Computed values

formula, space group, case, method, calculated band gap [eV], lab value
Ti2AlN3, "P6_3mc, #186", -, HSE06, 0.0, -
Hf2TaTiO8, Pmm2, -, HSE06, 0.0, -
GeSb2SeTe3, -, "atomically thin sheet, isotropic in-plane strain of +0.5%", HSE06@PBE, 0.5, -
Re4SSeTe6, "P3m1, #156", -, HSE06, 0.0, -
PtMoTe4, -, atomically thin sheet, BLYP, 0.0, -
Pb2ZrSnO6, Pmm2, +1% biaxial strain in the (001) plane, HSE06@PBE, 3.4, -
β-tin-type InSb, I-4m2, +0.5% biaxial strain in the (001) plane, LDA, 0.0, "unstrained InSb (zincblende, F-43m): band gap = 0.17 eV (300 K)"
AlI3, -, atomically thin sheet, PBE, 2.4, -